Computed values

compound, symmetry, method, remark, ΔE_f [eV per atom], observed
CsNaH2I4, #97, MS0, -, -0.77, -
La6AsP3, #8, HSE06, -, -1.43, -
Ti6PdAg, #200, PET-OMAD-S (machine-learned potential), -, -0.19, -
BaLaAu2Sn2, #164, MACE-MPA-0 (machine-learned potential), -, -0.79, -
Sc4AsP2Te, #65, SG4, -, -1.40, -
Pd3Al, P4/mbm, LDA, doubtful: it includes the strain energy of another functional's geometry, -0.65, -
Ba2SrMg2As4, #12, r2SCAN+rVV10, -, -1.22, -
Sb3Ga2N4As, #160, r2SCAN+SOC, -, 0.31, -
LiYAuAl, #216, LDA, -, -0.71, -
AgPt2Ga, #139, MS2, doubtful: it includes the strain energy of another functional's geometry, -0.33, -
Ti2Ta5Mo, #139, HSE06, -, 0.03, -
YRhNiB2C, I-4m2, r²SCAN, -, -0.69, -
Zr3Cu2AuAl3, #189, SCAN, -, -0.66, -
CsLi2Sb, #225, HSE06, -, -0.40, -
Ca3Zn2Ga, #123, rev-vdW-DF2, -, -0.37, -
In4P2AsSb, #121, r²SCAN, -, -0.32, -
Zn3Ru, #194, LDA, -, -0.11, -
HfAuLi2, #216, r²SCAN, -, -0.19, -
LaFe2Al, #166, HSE06, doubtful, -0.02, -
Sr3Ca2Bi2O2, #115, r²SCAN, -, -1.93, -
CaAlGaSe4, #40, HSE06, doubtful: it includes the strain energy of another functional's geometry, -1.25, -
PtCuAl, #164, GGA-PBEsol, -, -0.63, -
AgAlSe2O8, #12, MS2, doubtful: it includes the strain energy of another functional's geometry, -1.15, -
B2 TiRh, -, MS2, -, -0.73, "TiRh (phase not stated): formation enthalpy = -143 kJ/mol (calorimetry at 1400 K, high-temperature mixing calorimetry)"